When the gas-phase abstraction MoCp2Cl2 + SiCl3 → MoCp2Cl + SiCl4 is calculated with r2SCAN-D4//ωB97X-D3(BJ) (remark: the same calculation in ωB97M-V missed its lab check on transition metals' reaction enthalpies), the reaction enthalpy at 298 K is -152.7 kJ/mol.
When gaseous Ru(EtCp) (name: (ethylcyclopentadienyl)ruthenium) is calculated with G0W0@ωB97X-D3(BJ)//ωB97X-D3(BJ) (remark: not checked against measurements), the binding energy of occupied level 13 (counted from the highest, with levels of like energy grouped) is 13.2 eV, the binding energy of occupied level 14 (counted from the highest, with levels of like energy grouped) is 13.8 eV, the binding energy of occupied level 15 (counted from the highest, with levels of like energy grouped) is 14.5 eV, the binding energy of occupied level 16 (counted from the highest, with levels of like energy grouped) is 15.2 eV, the binding energy of occupied level 17 (counted from the highest, with levels of like energy grouped) is 16.5 eV and the binding energy of occupied level 18 (counted from the highest, with levels of like energy grouped) is 17.3 eV.
We ran DFT-HSE06 on Ag on Zn's site next to F on O's site in wurtzite ZnO [P63mc] (charge +1, spin 1/2, about Cs symmetry, nucleus: O with 4 Zn at 1.94 to 2.04 Å, 3.04 Å from the atom with the most spin) and found that its net p spin on the atom (in its PAW sphere) is 0.011 electrons.
We ran HSE06 ΔSCF on r2SCAN geometries on an O atom (neighbours Ga at 1.93 Å (which has 3 O), Zn at 1.94 Å (4 O), Zn at 1.99 Å (4 O), Zn at 2.04 Å (3 O); 2.41 Å from the defect) at an O vacancy holding two H (charge 0; as two H on metals; the missing O was bonded to 1 Ga and 3 Zn; nearest metals Ga at 1.7 Å, Zn at 2.2 Å, Zn at 2.4 Å, Zn at 2.5 Å and Zn at 3.3 Å) in amorphous Ga-Zn-O with Ga:Zn = 1:2 (remark: not checked against measurements; a learned potential made the glass; includes a lasting rearrangement of the glass) and found that its core-level O 1s binding-energy shift (relative to its element's mean in the defect-free film) is 0.25 eV.
We ran DFT-HSE06 on nitrogen at an interstitial site (N(i)) in sphalerite (zinc monosulfide) (lowest-energy structure on the migration pathway) (remark: a rival form or path lies close; not checked against measurements) and found that its relaxation volume (charge -1, Fermi level at the valence band top) is 11.9 Å³ and its relaxation volume (charge -1, Fermi level at the conduction band bottom) is 1.8 Å³.
We ran DFT-PBEsol on the band of the wag of H bonded to Ru and Si (2 modes per cell) at the reacting site after the step SiH3(NiPr2) → SiH3* + NiPr2* on bare ruthenium (0001) substrate (A_cell = 1.0 nm²) (remark: such values missed their lab check in r2SCAN+rVV10; the product may have lower forms) and found that its harmonic wavenumber (intensity-weighted mean) is 444 cm-1.
We ran rev-vdW-DF2 on CdCl2 on HfSe2 in antiparallel stacking halfway between AbC AcB and AbC BaC (atomic planes listed from the bottom, A/B/C for anions, layers strained to share one in-plane unit cell) (remark: not checked against measurements; sensitive to the choice of valence shells) and found that its energy relative to AbC AcB stacking is 16.30 meV per unit cell and its interlayer spacing between the facing atomic planes is 3.181 Å.
We ran r2SCAN+rVV10 on the reaction O-Fe(C5H5)* + NH3 → O-Fe(NH2)* + CpH (co-reactant's ligand exchange; following O-H* + FeCp2 → O-Fe(C5H5)* + CpH; the grafted Fe is bonded to one O and one OH of the surface) on hydroxylated α-cristobalite SiO2(101) with 4.9 single silanols per nm² (lateral cell area of 1.63 nm²) and found that its H-C distance at the transition state (a bond that the reaction forms) is 1.27 Å, its Fe-N distance at the transition state (a bond that the reaction forms) is 1.99 Å, its N-H distance at the transition state (a bond that the reaction breaks) is 1.57 Å, its Fe-C distance at the transition state (a bond that the reaction breaks, shortest of 5) is 2.22 Å, its Fe-C distance at the transition state (a bond that the reaction breaks, longest of 5) is 2.92 Å and its lower bound on the transition state's imaginary frequency is 863 cm-1.
We ran DD-r2SCAN on hydrogen at an interstitial site complexed with hafnium replacing aluminum (H(i)–Hf(Al)) in rhombohedral lanthanum aluminium oxide [R-3c] (most stable geometry for each charge state) (remark: rough, as the host's stress is far from linear; not checked against measurements) and found that its lowest principal value of the elastic dipole (positive if it expands the crystal) (charge 0) is 16.2 eV, its middle principal value of the elastic dipole (positive if it expands the crystal) (charge 0) is 25.2 eV and its highest principal value of the elastic dipole (positive if it expands the crystal) (charge 0) is 38.6 eV.
We ran PBE0-D3(BJ)/SMD//B3LYP-D4 with 12 explicit outer waters on the one-electron reduction of [WO2F(OH)(H2O)2] in water, yielding [WOF(OH)3]⁻ plus free H2O (remark: the method's mean absolute error on like measurements is 0.19 V) and found that its standard reduction potential vs SHE is -0.57 V.
We ran r2SCAN-D4/SMD//B3LYP-D4 with 12 explicit outer waters on the solution-phase exchange [VO2(OH)2]⁻ + C6H6O2 ⇄ [VO(C6H4O2)(OH)2]⁻ + H2O (solvent: water) (ligand, in any protonation state: catecholate) (remark: not checked against measurements, and ωB97M-V/SMD's mean absolute error on binding constants is 2.5 log units) and found that its log10 of the equilibrium constant at 25 °C is 1.0.
We ran transition-state theory with Eckart tunneling on PBE0-D3(BJ)//ωB97X-D3(BJ) on the gas-phase reaction Mo(N(CH3)2)4 + Si(NH2)4 → Mo(NHSi(NH2)3)(N(CH3)2)3 + HN(CH3)2 (second reactant: a molecular model of an amino group; surface modeled: silicon nitride) (remark: not checked against measurements; another of the model's groups binds in the highest saddle, which may lie too low) and found that its log10 of the rate constant in cm³ molecule⁻¹ s⁻¹ (100 °C, high-pressure limit) is -21.8, its log10 of the rate constant in cm³ molecule⁻¹ s⁻¹ (200 °C, high-pressure limit) is -20.6, its log10 of the rate constant in cm³ molecule⁻¹ s⁻¹ (300 °C, high-pressure limit) is -19.8 and its log10 of the rate constant in cm³ molecule⁻¹ s⁻¹ (400 °C, high-pressure limit) is -19.2.